Computed values

Compound	Space group	Case	Theory	E_f [eV per atom]
trigonal Mn₄AlSnGe	P3m1	-	r2SCAN meta-GGA	-0.11
triclinic InWO₄	P-1	spin-restricted	r2SCAN meta-GGA	-1.97
rhombohedral NiHfS₃	R-3m	-	r²SCAN+rVV10	-1.24
cubic Be₂Si	Fm-3m	-	r²SCAN+rVV10	0.25